monoclinic TaV2Se6 (space group C2/m) by r²SCAN+rVV10 → Ta 5d projected DOS at the Fermi level (states/eV per Ta atom) 0.21, V 3d projected DOS at the Fermi level (states/eV per V atom) 0.52, Se 4p projected DOS at the Fermi level (states/eV per Se atom) 0.10
orthorhombic Ca2Ag9Zn3 (space group C222) by r2SCAN meta-GGA → Ca 3d projected DOS at the Fermi level (states/eV per Ca atom) 0.56, Ag 4d projected DOS at the Fermi level (states/eV per Ag atom) 0.036, Zn 3d projected DOS at the Fermi level (states/eV per Zn atom) 0.007